DFT results

DD-RSH-CAM + a hydrogenic model with r2SCAN's band mass gives interstitial Cu in zinc-blende InSb [F-43m] (remark: an unsure finite-size correction; a lower state may be missing; spin-orbit coupling matters here, and is left out; less sure for a partly filled d or f shell; this method missed its lab check) a transition level above valence band (+1/0) of 0.44 eV and a transition level below conduction band (+1/0) of 0.00 eV.
DD-r2SCAN gives a Va_Si-Va_Si pair in zinc-blende Si0.5Ge0.5 (ordered alloy, total magnetic moment 1 μB for q = +1 and 0 μB for q = 0) (remark: the same atoms are lower as another defect; it has rearranged away from the named sites; the spin is unsure; may be a broken-symmetry spin state) a transition level above valence band (+1/0) of 0.05 eV and a transition level below conduction band (+1/0) of 1.05 eV.
HSE06 + a hydrogenic model with r2SCAN's band mass predicts that As on Te's site in rhombohedral Bi2Te3 [R-3m] (on the 6c site with 3 Bi + 2 Te neighbours at a mean 3.36 Å) (remark: spin-orbit coupling matters here, and is left out; this method missed its lab check) has a transition level above valence band (0/-1) of 0.00 eV and a transition level below conduction band (0/-1) of 0.83 eV.
DD-RSH-CAM gives interstitial As in MgAl2O4 spinel [Fd-3m] (remark: a lower state may be missing; the guest may have taken a host atom's site; the host's gap may be too wide; this method missed its lab check) a transition level above valence band (-1/-3) of 6.78 eV and a transition level below conduction band (-1/-3) of 2.46 eV.
r²SCAN gives a Va_Si center in beta-trisilicon tetranitride (lowest-energy configuration for each charge state) (remark: not checked against measurements) a transition level above valence band (0/-1) of 0.64 eV, a pressure coefficient of the transition level's height above the valence band (0/-1) of 0 meV/GPa and a pressure coefficient of the transition level's depth below the conduction band (0/-1) of 14 meV/GPa.
HSE06 gives a Ge_Zr center in m-zirconium oxide (lowest-energy configuration for each charge state) (remark: not checked against measurements) a transition level above valence band (+1/0) of 0.61 eV, a pressure coefficient of the transition level's height above the valence band (+1/0) of -1 meV/GPa and a pressure coefficient of the transition level's depth below the conduction band (+1/0) of -2 meV/GPa.
r2SCAN with HSE06 band edges gives a Cu_Si center in α-quartz silicon(IV) oxide [No. 154] (remark: less sure for a partly filled d or f shell; the carriers may be the host's own; a charge may not be stable; the host's gap may be too narrow; this method missed its lab check) a transition level above valence band (+1/0) of 0.82 eV and a transition level below conduction band (+1/0) of 6.98 eV.
r2SCAN+rVV10 + SOC gives MoSe2 (2H, freestanding monolayer) with an in-plane pair of adjacent V_Se defects (remark: such values missed their lab check) a transition level above valence band (-1/-2) of 1.96 eV, a transition level below conduction band (-1/-2) of -0.49 eV and a transition level relative to the vacuum level (-1/-2) of -3.52 eV.
HSE06 (relaxed in HSE06) predicts that interstitial O in amorphous In-Ga-Zn oxide (In:Ga:Zn = 3:1:1) (at a site where it rests at charge 0 as a peroxide ion, with O bonded to Ga at 2.08 Å, In at 2.11 Å, and O bonded to In at 2.18 Å, In at 2.24 Å, In at 2.43 Å) (remark: a learned potential made the glass; not checked against measurements, and a related check on crystals missed; one site in one model) has a transition level above valence band (0/-2) of 1.43 eV.
G0W0@r2SCAN + r2SCAN relaxation energies predicts that a Cl_i center in zircon-type hafnium(IV) silicate (remark: a lower state may be missing; the guest may have taken a host atom's site; the host's gap may be too narrow; the carriers probably lie mostly on the host's atoms; not converged with the cell's size; not checked against measurements) has a transition level above valence band (-1/-3) of 6.48 eV.
r2SCAN with HSE06 band edges gives interstitial W in C [Fd-3m] (remark: a lower state may be missing; not converged with the cell's size; spin-orbit coupling matters here, and is left out; less sure for a partly filled d or f shell; a charge may not be stable; an unsure finite-size correction; the host's gap may be too narrow) a transition level above valence band (+2/+1) of 0.02 eV and a transition level below conduction band (+2/+1) of 5.28 eV.
DD-r2SCAN gives a Si_Al-O_N pair in AlN (aluminium nitride) (lowest-energy configuration for each charge state) (remark: not checked against measurements) a transition level above valence band (0/-1) of 6.13 eV, a pressure coefficient of the transition level's height above the valence band (0/-1) of 5 meV/GPa and a pressure coefficient of the transition level's depth below the conduction band (0/-1) of 39 meV/GPa.